Q: What does PBEsol give for orthorhombic TaTiO4 (Cmmm)?
A: The electronic density of states near the Fermi level (within about 0.2 eV) is 0.539 states/eV per atom, the degree of spin polarisation around EF is 37.78 % and the maximum local spin moment is 0.394 μB.

Q: What does SevenNet-0 (machine-learned potential) give for rhombohedral ScAl3O6 (R32) (R32 order with 50% unlike pairs)?
A: The formation enthalpy is -3.1 eV/atom.